At the r2SCAN+rVV10 level, the 8-formula-unit BaZrO3 perovskite supercell with 6 Sn substituted for Zr (one quasi-random structure, cell and atomic positions fully optimized) (remark: not checked against measurements) shows an excess energy over a mechanical mixture of 0.25 perovskite BaZrO3 and 0.75 perovskite BaSnO3 of -53.6 meV per formula unit.